Computed values

With rVV10, we obtain for CS2 (carbon bisulfide) in P42/mnm, No. 136 a lowest optical phonon at the zone centre (negative if imaginary) of 58.57 cm⁻¹.
Calculations on SrZn4Ge3 in P4/mmm, No. 123 with hybrid DFT (HSE06) yield a lowest optical phonon at the zone centre (negative if imaginary) of -31.41 cm⁻¹.
With SevenNet-l3i5 (machine-learned potential), we obtain for Ru3PdGa4 in R-3m, No. 166 a lowest optical phonon at the zone centre (negative if imaginary) of 81.93 cm⁻¹.
Calculations on ordered Ga0.8Al0.2As in I-4, No. 82 ((001)-plane biaxial strain: +1.5%, cell clamped out of plane) with DFT-PBEsol yield a lowest optical phonon at the zone centre (negative if imaginary) of 86.26 cm⁻¹.
With PET-MAD-S 1.6+D3(BJ) (machine-learned potential), we obtain for C4H5BrN2O in P-1, No. 2 a lowest optical phonon at the zone centre (negative if imaginary) of 40.63 cm⁻¹.
Calculations on PtAgRu6 in P4/mmm, No. 123 with SevenNet-0 (machine-learned potential) yield a lowest optical phonon at the zone centre (negative if imaginary) of -173.2 cm⁻¹.
With DFT-PBEsol, we obtain for Sc2AlN3 in Cmc21, No. 36 a lowest optical phonon at the zone centre (negative if imaginary) of 214.6 cm⁻¹.
Calculations on Ti4Mg3 in I4/mmm, No. 139 with EAM (force field) yield a lowest optical phonon at the zone centre (negative if imaginary) of 61.83 cm⁻¹.
Calculations on Ti4Nb4W4CoCu3 in P-43m, No. 215 with MACE-MPA-0 (machine-learned potential) yield a lowest optical phonon at the zone centre (negative if imaginary) of 94.55 cm⁻¹.
Calculations on TiRh2Al in P4/mmm, No. 123 with PET-OMat-S (machine-learned potential) yield a lowest optical phonon at the zone centre (negative if imaginary) of 125.1 cm⁻¹.
Calculations on IrCo2PtSi4 in Pmmm with PET-OMat-S (machine-learned potential) yield a lowest optical phonon at the zone centre (negative if imaginary) of -119.0 cm⁻¹.
Calculations on Hf2Co2Ag in P4/mbm, No. 127 with PET-OMat-S (machine-learned potential) yield a lowest optical phonon at the zone centre (negative if imaginary) of 65.71 cm⁻¹.
With SevenNet-0 (machine-learned potential), we obtain for Fe2Co3Pd4 in C2/m, No. 12 (remark: doubtful: it relaxed to a cell whose proportions differ from the given one's by over 8%) a lowest optical phonon at the zone centre (negative if imaginary) of 71.45 cm⁻¹.
With MACE-MPA-0 (machine-learned potential), we obtain for ScAgGa in P-6m2, No. 187 a lowest optical phonon at the zone centre (negative if imaginary) of 67.42 cm⁻¹.
With SevenNet-l3i5 (machine-learned potential), we obtain for Hf3Pd4Si4 in Immm a lowest optical phonon at the zone centre (negative if imaginary) of 44.52 cm⁻¹.
With BEEF-vdW, we obtain for Pb6SiGeO2 in P4/mmm, No. 123 a lowest optical phonon at the zone centre (negative if imaginary) of -74.85 cm⁻¹.